According to RPBE//rev-vdW-DF2, the reaction MoHCp(CO)3(g) + 5/2 N2H4(g) → Mo(s) + 5 HCN(g) + 3 CO(g) + 11/2 H2(g) (remark: this method missed its lab check, putting depositions too far uphill) has an electronic reaction energy of 6.94 eV, a reaction free energy with each gas at 1 bar (200 °C) of -1.42 eV, a reaction free energy with each gas at 1 bar (300 °C) of -2.82 eV and a reaction free energy with each gas at 1 bar (400 °C) of -4.24 eV.